hafnon (HfSiO4), H_{i}–Ti_{Hf} center, charge 0, spin 1/2, about C1 symmetry, nucleus: Si with 4 O at 1.60 to 1.69 Å, 3.86 Å from the atom with the most spin by HSE06 (remark: the isotropic part lacks core polarization) -> Si-29 contact hyperfine constant -1.47 MHz, ²⁹Si anisotropic hyperfine parameter b (with A∥ = a + 2b) -0.34 MHz